{"formula": "HfW2N", "sg": "I4/mmm", "xc": "r²SCAN", "enthalpy of formation [eV atom⁻¹]": -0.95}
{"formula": "LaOs3Al2", "sg": "P6/mmm", "xc": "r²SCAN", "remark": "the magnetic order is undecided", "net magnetic moment μ [μB/atom]": 0.27}
{"formula": "BaMg2Ge2", "sg": "I4/mmm", "xc": "r2SCAN, for the best-conducting or the mean polarisation", "remark": "above a zero of ε1 at 0.43 eV that is too damped to count", "lowest plasmon energy for the electric field along the most conductive direction or averaged over directions [eV]": 12.05}
{"formula": "Sr2CoScPO3", "sg": "P4/nmm", "xc": "r²SCAN", "spectral width of the hyperbolic region [eV]": 0.55, "chroma": 8, "color coordinate L*": 53, "a* (redness/greenness)": 2, "CIELAB yellow-blue coordinate b*": 8, "lowest plasma energy ħω_p over all polarisations [eV]": 0.01}